Computed values

compound	space group	system	theory	remark	result
NbNiSi	P63mc	-	HSE06	-	near-Fermi-level density of states (DOS, window half-width ≈ 0.2 eV) 0.283 states/eV per atom; Voigt–Reuss–Hill shear modulus 100.5 GPa; Hill Young's modulus E_H 257.1 GPa; single-crystal elastic constant C11 335.9 GPa; single-crystal elastic constant C12 125.7 GPa; single-crystal elastic constant C13 131.3 GPa
In2SbAlAs4	R3m, no. 160	-	TASK	-	near-Fermi-level density of states (DOS, window half-width ≈ 0.2 eV) 0.099 states/eV per atom
CdI2-type TiTe2	-	under uniaxial strain of +1.5% in the [1-100] direction	r2SCAN	-	near-Fermi-level density of states (DOS, window half-width ≈ 0.2 eV) 0.426 states/eV per atom; Fermi velocity averaged over the Fermi surface 3.896 10⁵ m/s
Ti6C	Cmmm	-	r2SCAN	-	near-Fermi-level density of states (DOS, window half-width ≈ 0.2 eV) 0.740 states/eV per atom
Sc2GeS	P63/mmc, no. 194	-	WC	-	near-Fermi-level density of states (DOS, window half-width ≈ 0.2 eV) 0.344 states/eV per atom
AuNbBaAs2	I-4m2, no. 119	with the lattice vectors of BaNbNiAs2	r²SCAN-L	-	near-Fermi-level density of states (DOS, window half-width ≈ 0.2 eV) 0.878 states/eV per atom
CuRuNbHf	Pmmm, no. 47	-	PBEsol	-	near-Fermi-level density of states (DOS, window half-width ≈ 0.2 eV) 0.610 states/eV per atom; Fermi velocity averaged over the Fermi surface 4.600 10⁵ m/s; Voigt–Reuss–Hill shear modulus 51.61 GPa; Hill Young's modulus E_H 142.4 GPa; ħω_p (directional average) 5.052 eV; ⟨ρλ⟩ (orientational average) 10.36 10⁻¹⁶ Ω m²
TaMo2Si3	Amm2, no. 38	-	r²SCAN+SOC	-	near-Fermi-level density of states (DOS, window half-width ≈ 0.2 eV) 0.462 states/eV per atom
ZnAu2Sc2In3	P-4m2, no. 115	-	PBEsol	-	near-Fermi-level density of states (DOS, window half-width ≈ 0.2 eV) 0.420 states/eV per atom
IrV	P4/mmm, no. 123	with the lattice vectors of VNi	revTPSS	-	near-Fermi-level density of states (DOS, window half-width ≈ 0.2 eV) 0.894 states/eV per atom; Fermi velocity averaged over the Fermi surface 5.921 10⁵ m/s
NbZr6	R-3, no. 148	-	BEEF-vdW	-	near-Fermi-level density of states (DOS, window half-width ≈ 0.2 eV) 1.469 states/eV per atom
ZrHfCSb	P63mc, no. 186	-	AM05	-	near-Fermi-level density of states (DOS, window half-width ≈ 0.2 eV) 0.470 states/eV per atom
YbCu2Si2	I4/mmm	-	HSE06	-	near-Fermi-level density of states (DOS, window half-width ≈ 0.2 eV) 0.268 states/eV per atom
CdZnPt2Sr	I-4m2, no. 119	-	r2SCAN	-	near-Fermi-level density of states (DOS, window half-width ≈ 0.2 eV) 0.366 states/eV per atom; ħω_p (directional average) 5.052 eV; in-plane Drude plasma frequency 4.661 eV; ħω_p,c 5.755 eV; ⟨ρλ⟩ (orientational average) 15.72 10⁻¹⁶ Ω m²; product of resistivity and electron mean free path in the ab plane 18.73 10⁻¹⁶ Ω m²
TiNb3CN3	Pm-3m	-	LDA	doubtful	near-Fermi-level density of states (DOS, window half-width ≈ 0.2 eV) 0.484 states/eV per atom
Ge2STe	I-42d, no. 122	-	AM05	-	near-Fermi-level density of states (DOS, window half-width ≈ 0.2 eV) 0.375 states/eV per atom
HfWO4	Imm2, no. 44	-	optB86b-vdW	-	near-Fermi-level density of states (DOS, window half-width ≈ 0.2 eV) 0.535 states/eV per atom
Au5Sc	P4/mmm, no. 123	-	HSE06	-	near-Fermi-level density of states (DOS, window half-width ≈ 0.2 eV) 0.331 states/eV per atom
ZrPdGeSi	Pmn21	-	r2SCAN	-	near-Fermi-level density of states (DOS, window half-width ≈ 0.2 eV) 0.221 states/eV per atom; Voigt–Reuss–Hill shear modulus 34.67 GPa; Hill Young's modulus E_H 92.28 GPa; Poisson's ratio (Voigt–Reuss–Hill average) 0.331; longitudinal sound velocity v_l (polycrystalline) 4.281 km/s; transverse sound velocity v_t of the polycrystalline aggregate 2.152 km/s
CuInAg	P21/m	-	optB86b-vdW	-	near-Fermi-level density of states (DOS, window half-width ≈ 0.2 eV) 0.258 states/eV per atom
InGaNAs	Pmn21, no. 31	ε_biax = -3% in the (001) plane, all other strains zero	r2SCAN	-	near-Fermi-level density of states (DOS, window half-width ≈ 0.2 eV) 0.014 states/eV per atom; E_strain 24.59 meV atom⁻¹; average in-plane stress (tensile positive) -7.500 GPa
YPd2AgGa2	P-3m1	-	r2SCAN	-	near-Fermi-level density of states (DOS, window half-width ≈ 0.2 eV) 0.410 states/eV per atom; ħω_p (directional average) 6.089 eV; in-plane Drude plasma frequency 6.431 eV; ħω_p,c 5.338 eV; ⟨ρλ⟩ (orientational average) 10.77 10⁻¹⁶ Ω m²; product of resistivity and electron mean free path in the ab plane 9.777 10⁻¹⁶ Ω m²
Au2InSb	Pmmm, no. 47	-	LDA	doubtful	near-Fermi-level density of states (DOS, window half-width ≈ 0.2 eV) 0.379 states/eV per atom
Al2Ag2La	I4/mmm, no. 139	under uniaxial strain of +1% in the [110] direction	HSE06	-	near-Fermi-level density of states (DOS, window half-width ≈ 0.2 eV) 0.443 states/eV per atom; E_strain 0.535 meV atom⁻¹; σ_uniaxial (tensile > 0) 0.793 GPa